Computed values

Q: What does HSE06+D3(BJ) give for Se substituting for S in 2H-NbS2 (space group P63/mmc) (1 in 16) (remark: doubtful: the cells may differ in a second way, such as a distortion that only some of them made, so their differences needn't come from the stated change)?
A: The near-Fermi-level density of states (DOS, window half-width ≈ 0.4 eV) is 0.467 states/eV per atom.

Task: estimate the HISS+SOC result for the (100) facet of Sn$_2$NiAuBa (space group P4/nmm, #129) (film 7.0 angstroms in thickness).
Answer: computed band-gap energy 0.00 eV